Simulation summary

| crystal | symmetry | case | method | remark | result |
|---|---|---|---|---|---|
| monoclinic Ca3Si2P4 | P21/c | absolute temperature 600 K | r²SCAN | - | κ_L 3.2 W/m·K; lattice thermal conductivity without isotope scattering 3.2 W/m·K; phonon thermal conductivity κ_ph in grains of size 100 nm 2.4 W/m·K; lattice thermal diffusivity 1.8 mm²/s; heat capacity at constant volume (C_v) 1.83 MJ/(m³ K); specific-heat-weighted anharmonic phonon linewidth in percent of frequency 2.0 |
| CrSnAsO6 | P42nm | at 300 K | r2SCAN+U | - | κ_L 27 W/m·K; lattice thermal conductivity without isotope scattering 28 W/m·K; phonon thermal conductivity κ_ph in grains of size 100 nm 13 W/m·K; lattice thermal diffusivity 9.8 mm²/s; heat capacity at constant volume (C_v) 2.81 MJ/(m³ K); specific-heat-weighted anharmonic phonon linewidth in percent of frequency 0.74 |
| rhombohedral SrCa8Sb6 | R-3 | n-type carriers | r2SCAN+SOC | - | absolute Seebeck coefficient S(T = 300 K) at doping level N = 1e+18 cm⁻³ -572 uV/K; absolute Seebeck coefficient S(T = 300 K) at doping level N = 1e+19 cm⁻³ -375 uV/K; absolute Seebeck coefficient S(T = 300 K) at doping level N = 1e+20 cm⁻³ -193 uV/K; absolute Seebeck coefficient S(T = 300 K) at doping level N = 1e+21 cm⁻³ -52 uV/K |
| orthorhombic CsGdZnSe3 | Cmcm | absolute temperature 300 K | r2SCAN+rVV10 | - | v_median of heat carriers along the axis of largest κ 1.3 km/s; τ_median of heat carriers along the axis of largest κ 10 ps |
| orthorhombic Tl3VO4 | Imm2 | - | r²SCAN | - | mean force-constant self-term for Tl 44 N/m; mean force-constant self-term for V 743 N/m; mean force-constant self-term for O 186 N/m |
| monoclinic Ga2Se2S | Cc | absolute temperature 300 K | r²SCAN | - | cubic anharmonic force as a percentage of the harmonic force at classical thermal displacements 18; four-phonon percentage of the total scattering rate of heat-carrying phonons 11; percentage of κ_lat carried by phonon coherences 1 |
| orthorhombic Y2WO6 | P212121 | - | r²SCAN | - | frequency of the highest polar LO mode 842 cm⁻¹ |
| triclinic MgMoO4·H2O | P-1 | p-type carriers | HSE06+SOC | The holes are so heavy that they may hop rather than move in bands, which the calculation assumes | absolute Seebeck coefficient S(T = 300 K) at doping level N = 1e+18 cm⁻³ 791 uV/K; absolute Seebeck coefficient S(T = 300 K) at doping level N = 1e+19 cm⁻³ 593 uV/K; absolute Seebeck coefficient S(T = 300 K) at doping level N = 1e+20 cm⁻³ 394 uV/K; absolute Seebeck coefficient S(T = 300 K) at doping level N = 1e+21 cm⁻³ 198 uV/K |